DFT results

According to PET-OMat-S (machine-learned potential), Na4SeS in P4/mmm has an energy of mixing from Na2Se and Na2S in the Fm-3m structure of 3.953 meV/atom.